[harmonic transition-state theory on RPBE//rev-vdW-DF2] CH2CH* + O* → CH2C* + OH* on Mo(110): log10(k_f/s⁻¹) at 200 °C, per site at unit coverages = -1.9, log10(k_f/s⁻¹) at 300 °C, per site at unit coverages = 0.7, log10(k_f/s⁻¹) at 400 °C, per site at unit coverages = 2.6, log10 of the backward rate constant in site⁻¹ s⁻¹ at 300 °C and unit coverages = 8.4
[harmonic transition-state theory on RPBE//rev-vdW-DF2] reaction Ru(dmbd)(CO)3* → Ru(dmbd)(CO)2* + CO* on Ru(0001) precovered with 7.5 NH per nm², 1.59 nm² cell, dmbd: 2,3-dimethylbutadiene (remark: may be too fast, as any rise to the separated fragments isn't counted; the reactant is unbound in this method, so this means little): 200 °C forward rate constant, log10(k/s⁻¹) = 13.0, 300 °C forward rate constant, log10(k/s⁻¹) = 13.1, 400 °C forward rate constant, log10(k/s⁻¹) = 13.1